Computed values

Calculations on the aqueous cleavage of the Si-O bond of Si(CH3)(OH)2-OSi(OH)3 (a cluster model of a low-k organosilicate) by water (helped by NH3) (3 further explicit waters, etchant at 1 mol/L, associative path) with PBE0-D3(BJ)/SMD//B3LYP-D4 (remark: this method missed its lab check; the change with temperature is unreliable) yield a log10 of the Eyring rate per bond in s⁻¹ (80 °C, 1 mol/L of etchant) of 0.6.
Calculations on an O atom (bonded to 1 Si at 1.63 Å and 2 Zr at 2.12 to 2.19 Å; 5.0 Å from the defect's centre; 0.1 Å into the amorphous ZrO2 from the interface) at an O vacancy (charge 0; 2.8 Å into the amorphous ZrO2 from the interface) in a stack of all-amorphous ZrO2-on-SiO2 stack with r2SCAN ΔSCF on HSE06 geometries (remark: atoms' shifts narrowly missed their lab check; one small model of the interface; includes a wider rearrangement of the stack; atoms move off their sites) yield a core-level O 1s binding-energy shift (relative to the same atom without the defect) of 0.59 eV.
Calculations on a Si atom (bonded to 1 H at 1.51 Å, 1 O at 1.67 Å and 2 Si at 2.35 to 2.37 Å; bonded to the added H; 0.5 Å into the Si from the interface) at an O vacancy with added 2 H (charge 0; 0.2 Å into the Si from the interface) in a stack of (001)Si/Al2O3 structure with HSE (remark: one small model of the interface; includes a wider rearrangement of the stack) yield an intrinsic-atomic-orbital (IAO) charge of Si (ground state) of 0.68 e.
Calculations on an O atom (bonded to 2 In and 2 Zn; to 1 In and 3 Zn without the defect; 2.99 Å from the defect) at an O vacancy holding two H (charge +2; as one H on metal and a hydroxyl; the missing O was bonded to 4 Zn; nearest metals Zn at 1.9 Å, Zn at 1.9 Å, Zn at 2.1 Å, Zn at 3.2 Å and Zn at 3.4 Å) in amorphous In-Zn oxide (In:Zn = 1:3) with r²SCAN (remark: not checked against measurements; a learned potential made the glass; without the cell's charged background, about 0.2 eV higher per unit of positive charge; with the core hole its sign may differ) yield an initial-state O 1s binding-energy shift (relative to its element's mean in the defect-free film) of 0.13 eV and an initial-state O 1s binding-energy shift (relative to the same atom without the defect) of -0.29 eV.
With RPBE//rev-vdW-DF2, we obtain for the cleavage reaction H2O2(a) → 2 OH(a) on the CH2CHCH2-covered Ir(111) facet (2.9 CH2CHCH2 per square nanometre) (slab area 1.03 × 10⁻¹⁴ cm² per cell) (remark: not checked against measurements) a reaction energy (each species adsorbed separately) of -2.13 eV.
Calculations on a vanadium-on-Si substitution adjacent to interstitial C in 4H-carborundum (4H polytype, charge 0, Cs symmetry, local vibrational mode: the 2nd highest of 3, an asymmetric Si-C-V stretch) with RPBE at r2SCAN's lattice (remark: may lie within the host's longitudinal optical band) yield a harmonic wavenumber of 993 cm-1.
Calculations on the point defect Pd_Ga in β-gallia (space group C2/m) (q = +1 defect on the Ga(oct) site, excl. free-carrier scattering, directional avg.) with r2SCAN + T-matrix and Boltzmann transport (remark: this method missed its lab check on dopants that give free carriers; the defect's scattering is probably a little low) yield a threshold defect concentration (lowering the lattice thermal conductivity at 300 K by 10%) of 2.1e+20 cm⁻³.
With HISS, we obtain for the point defect Pd_Ti in rutile titania (space group P42/mnm) (μ_tot(q = 0) = 0 μB, μ_tot(q = -1) = 1 μB) (remark: depends on the cell's size) a mass-weighted displacement ΔQ between the charge states (0/-1) of 1.33 amu^½ Å and a largest displacement of an atom between the charge states (0/-1) of 0.15 Å.
With r2SCAN+rVV10, we obtain for the ligand transfer F* + SnCl4 → Cl* + SnFCl3, which hands Cl to a top Zr atom (originally bonded to 5 F and 3 O) on F-terminated m-ZrO2(-111) (18.0 F nm⁻²) (periodic surface cell, 1.33 nm² in area) (remark: not checked against measurements; the starting site has a lower form; the surface is metastable, as it has a lower form) an energy of the most strongly bound state found (relative to the separated reactants) of -0.71 eV.
Calculations on the reaction La-O + NH3 → La-NH2 + H-O of one molecule with one La-O bond in La2O3 with an amorphous structure (for a single typical 2.46 Å bond, target La 7-fold coordinated by O, leaving O 4-fold by La at 104°, 106° and 135° to the bond) with r2SCAN on r2SCAN+rVV10 geometries (remark: the same calculation in r2SCAN+rVV10 missed its lab check on reaction energies; a learned potential made the glass; other bonds change too; the search is unsure in glasses with a metal; the attacked bond doesn't fully break; includes a lasting rearrangement of the glass) yield a reaction energy (from the free gas and the empty glass, negative if favourable) of 0.56 eV.
With r²SCAN, we obtain for a Ga atom (with a share of the trapped electrons; neighbours O at 1.85, 1.90 and 1.94 Å; H at 1.94 Å; nearest metal Ga at 2.45 Å; 1.68 Å from the defect) at an O vacancy holding one H (charge -1; as H on metal; the missing O was bonded to 3 Ga; nearest metals Ga at 1.7 Å, Ga at 1.8 Å, Ga at 2.2 Å, Zn at 2.9 Å and Ga at 3.1 Å) in amorphous oxide of Ga and Zn in the atomic ratio 2:1 (remark: not checked against measurements; a learned potential made the glass; metals trap two of the electrons; without the cell's charged background, about 0.2 eV higher per unit of positive charge; with the core hole its sign may differ) an initial-state Ga 1s binding-energy shift (relative to its element's mean in the defect-free film) of 0.09 eV and an initial-state Ga 1s binding-energy shift (relative to the same atom without the defect) of -0.07 eV.
With PBEsol on r2SCAN geometries, we obtain for vacancy-mediated Re diffusion in ruthenium monoaluminide (RuAl) (space group Pm-3m) (on the Al sublattice, in a pair with one Al vacancy) (remark: not checked against measurements; the vacancy wasn't relaxed in its final electronic state; in the lowest pair an atom of Ru has filled the Al vacancy and left its own site empty) a solute-vacancy binding energy (positive if they attract) of 0.17 eV.